{"compound": "VO5As", "space_group": "Cc, monoclinic", "system": "element: Li", "method": "r2SCAN+U", "average binding energy of interstitial Li [eV atom⁻¹]": 3.88, "average lithium insertion voltage [V]": 3.88, "volume increase of the Li-filled structure relative to the unfilled host [%]": -3.4, "lithium uptake in atoms per formula unit": 1, "decomposition energy after filling with lithium (negative if stable) [meV/atom]": -15}
{"compound": "MnCoCaO5", "space_group": "P-1, triclinic", "system": "element: Li", "method": "r2SCAN+U", "average binding energy of interstitial Li [eV atom⁻¹]": 3.57, "average lithium insertion voltage [V]": 3.57, "volume increase of the Li-filled structure relative to the unfilled host [%]": 2.5, "lithium uptake in atoms per formula unit": 0.5, "decomposition energy after filling with lithium (negative if stable) [meV/atom]": 27}
{"compound": "CuNiMn3O8", "space_group": "R3m", "system": "element: Li", "method": "r2SCAN+U", "average binding energy of interstitial Li [eV atom⁻¹]": 4.26, "average lithium insertion voltage [V]": 4.26, "volume increase of the Li-filled structure relative to the unfilled host [%]": 1.3, "decomposition energy after filling with lithium (negative if stable) [meV/atom]": 9, "average Li intercalation voltage [V]": 4.26}
{"compound": "TiMnF8", "space_group": "Imm2, orthorhombic", "system": "element: Li", "method": "r2SCAN+U", "average binding energy of interstitial Li [eV atom⁻¹]": 5.30, "average lithium insertion voltage [V]": 5.30, "volume increase of the Li-filled structure relative to the unfilled host [%]": 10.3, "lithium uptake in atoms per formula unit": 1, "decomposition energy after filling with lithium (negative if stable) [meV/atom]": 41}
{"compound": "MnF3", "space_group": "C2/c, monoclinic", "system": "element: Li", "method": "r2SCAN+U", "average binding energy of interstitial Li [eV atom⁻¹]": 4.08, "average lithium insertion voltage [V]": 4.08, "volume increase of the Li-filled structure relative to the unfilled host [%]": 7.4, "lithium uptake in atoms per formula unit": 0.5, "decomposition energy after filling with lithium (negative if stable) [meV/atom]": 29}
{"compound": "WVGdO6", "space_group": "P312, trigonal", "system": "element: Li", "method": "r²SCAN", "average binding energy of interstitial Li [eV atom⁻¹]": 1.25, "average lithium insertion voltage [V]": 1.25, "volume increase of the Li-filled structure relative to the unfilled host [%]": 5.5, "lithium uptake in atoms per formula unit": 1, "decomposition energy after filling with lithium (negative if stable) [meV/atom]": 121}
{"compound": "MnAgF6", "space_group": "P-1, triclinic", "system": "element: Li", "method": "r2SCAN+U", "average binding energy of interstitial Li [eV atom⁻¹]": 5.24, "average lithium insertion voltage [V]": 5.24, "volume increase of the Li-filled structure relative to the unfilled host [%]": 16.5, "lithium uptake in atoms per formula unit": 1, "decomposition energy after filling with lithium (negative if stable) [meV/atom]": 23}
{"compound": "CrMn3O8", "space_group": "P2/m, monoclinic", "system": "element: Li", "method": "r2SCAN+U", "average binding energy of interstitial Li [eV atom⁻¹]": 3.86, "average lithium insertion voltage [V]": 3.86, "volume increase of the Li-filled structure relative to the unfilled host [%]": 12.9, "lithium uptake in atoms per formula unit": 2, "decomposition energy after filling with lithium (negative if stable) [meV/atom]": 33}
{"compound": "CrCaF7", "space_group": "Imma, orthorhombic", "system": "element: Li", "method": "r2SCAN+U", "average binding energy of interstitial Li [eV atom⁻¹]": 6.08, "average lithium insertion voltage [V]": 6.08, "volume increase of the Li-filled structure relative to the unfilled host [%]": 0.8, "lithium uptake in atoms per formula unit": 1, "decomposition energy after filling with lithium (negative if stable) [meV/atom]": 45}
{"compound": "InCuF6", "space_group": "R-3, rhombohedral", "method": "r²SCAN", "average binding energy of interstitial Li [eV atom⁻¹]": 4.96, "volume increase of the Li-filled structure relative to the unfilled host [%]": 11.0, "average lithium insertion voltage [V]": 4.96, "lithium uptake in atoms per formula unit": 1, "decomposition energy after filling with lithium (negative if stable) [meV/atom]": 49}
{"compound": "scheelite-type CrYO4", "system": "element: Li", "method": "r2SCAN+U", "average binding energy of interstitial Li [eV atom⁻¹]": 2.59, "average lithium insertion voltage [V]": 2.59, "volume increase of the Li-filled structure relative to the unfilled host [%]": 20.3, "lithium uptake in atoms per formula unit": 2, "decomposition energy after filling with lithium (negative if stable) [meV/atom]": 95}
{"compound": "zircon-type VNdO4", "system": "element: Li", "method": "r2SCANh", "remark": "4f levels left out", "average binding energy of interstitial Li [eV atom⁻¹]": 1.52, "average lithium insertion voltage [V]": 1.52, "volume increase of the Li-filled structure relative to the unfilled host [%]": 4.2, "lithium uptake in atoms per formula unit": 1, "calculated band gap after filling with lithium [eV]": 2.21, "largest strain induced by full lithium uptake [%]": 1.7}
{"compound": "FeF4", "space_group": "Fdd2, orthorhombic", "system": "element: Li", "method": "r2SCAN+U", "average binding energy of interstitial Li [eV atom⁻¹]": 6.57, "average lithium insertion voltage [V]": 6.57, "volume increase of the Li-filled structure relative to the unfilled host [%]": 7.0, "decomposition energy after filling with lithium (negative if stable) [meV/atom]": -2, "average Li intercalation voltage [V]": 6.57}
{"compound": "LiTiVO4", "space_group": "P41", "system": "element: Li", "method": "r2SCAN+U", "average binding energy of interstitial Li [eV atom⁻¹]": 1.71, "average lithium insertion voltage [V]": 1.71, "volume increase of the Li-filled structure relative to the unfilled host [%]": -0.6, "lithium uptake in atoms per formula unit": 1, "decomposition energy after filling with lithium (negative if stable) [meV/atom]": -8}
{"compound": "FeMnF8", "space_group": "C2/m, monoclinic", "system": "element: Li", "method": "r2SCAN+U", "average binding energy of interstitial Li [eV atom⁻¹]": 6.68, "average lithium insertion voltage [V]": 6.68, "volume increase of the Li-filled structure relative to the unfilled host [%]": 12.2, "lithium uptake in atoms per formula unit": 1, "decomposition energy after filling with lithium (negative if stable) [meV/atom]": 53}
{"compound": "CoMgF6", "space_group": "R-3, rhombohedral", "system": "element: Li", "method": "r2SCAN+U", "average binding energy of interstitial Li [eV atom⁻¹]": 6.07, "average lithium insertion voltage [V]": 6.07, "volume increase of the Li-filled structure relative to the unfilled host [%]": 11.2, "lithium uptake in atoms per formula unit": 1, "decomposition energy after filling with lithium (negative if stable) [meV/atom]": 37}
{"compound": "Co3NiCuO8", "space_group": "Cm, monoclinic", "system": "element: Li", "method": "r2SCAN+U", "average binding energy of interstitial Li [eV atom⁻¹]": 5.02, "average lithium insertion voltage [V]": 5.02, "volume increase of the Li-filled structure relative to the unfilled host [%]": 0.8, "decomposition energy after filling with lithium (negative if stable) [meV/atom]": 15, "average Li intercalation voltage [V]": 5.02}
{"compound": "VNiO4", "space_group": "Cmcm, orthorhombic", "system": "element: Li", "method": "PBE+U", "average binding energy of interstitial Li [eV atom⁻¹]": 4.66, "average lithium insertion voltage [V]": 4.66, "volume increase of the Li-filled structure relative to the unfilled host [%]": 5.2, "lithium uptake in atoms per formula unit": 1}
{"compound": "CuSO4", "space_group": "Cmcm, orthorhombic", "system": "element: Li", "method": "r²SCAN", "average binding energy of interstitial Li [eV atom⁻¹]": 3.05, "average lithium insertion voltage [V]": 3.05, "volume increase of the Li-filled structure relative to the unfilled host [%]": 14.7, "lithium uptake in atoms per formula unit": 0.5, "decomposition energy after filling with lithium (negative if stable) [meV/atom]": 50}
{"compound": "FeCuCl6", "space_group": "R3, rhombohedral", "system": "element: Li", "method": "r2SCAN+rVV10", "average binding energy of interstitial Li [eV atom⁻¹]": 4.18, "average lithium insertion voltage [V]": 4.18, "volume increase of the Li-filled structure relative to the unfilled host [%]": 5.0, "lithium uptake in atoms per formula unit": 1, "decomposition energy after filling with lithium (negative if stable) [meV/atom]": 11}
{"compound": "NbFeMnO6", "space_group": "R3, rhombohedral", "system": "element: Li", "method": "r2SCANh", "average binding energy of interstitial Li [eV atom⁻¹]": 3.44, "average lithium insertion voltage [V]": 3.44, "volume increase of the Li-filled structure relative to the unfilled host [%]": 2.5, "calculated band gap after filling with lithium [eV]": 1.83, "average Li intercalation voltage [V]": 3.44}
{"compound": "NiSrTeO6", "space_group": "P6_322, hexagonal", "system": "element: Li", "method": "r2SCAN+U", "average binding energy of interstitial Li [eV atom⁻¹]": 3.56, "average lithium insertion voltage [V]": 3.56, "volume increase of the Li-filled structure relative to the unfilled host [%]": 7.6, "lithium uptake in atoms per formula unit": 1, "decomposition energy after filling with lithium (negative if stable) [meV/atom]": 23}
{"compound": "CrMgO4", "space_group": "Cmcm, orthorhombic", "system": "element: Li", "method": "r2SCAN+U", "average binding energy of interstitial Li [eV atom⁻¹]": 2.97, "average lithium insertion voltage [V]": 2.97, "volume increase of the Li-filled structure relative to the unfilled host [%]": 2.0, "lithium uptake in atoms per formula unit": 1, "decomposition energy after filling with lithium (negative if stable) [meV/atom]": 59}
{"compound": "V2F9", "space_group": "P1, triclinic", "system": "element: Li", "method": "r2SCAN+U", "average binding energy of interstitial Li [eV atom⁻¹]": 5.27, "average lithium insertion voltage [V]": 5.27, "volume increase of the Li-filled structure relative to the unfilled host [%]": 2.0, "lithium uptake in atoms per formula unit": 1, "decomposition energy after filling with lithium (negative if stable) [meV/atom]": -4}
{"compound": "CrAs2O7", "space_group": "C2, monoclinic", "system": "element: Li", "method": "r²SCAN", "average binding energy of interstitial Li [eV atom⁻¹]": 4.73, "average lithium insertion voltage [V]": 4.73, "volume increase of the Li-filled structure relative to the unfilled host [%]": 4.9, "lithium uptake in atoms per formula unit": 1, "decomposition energy after filling with lithium (negative if stable) [meV/atom]": -13}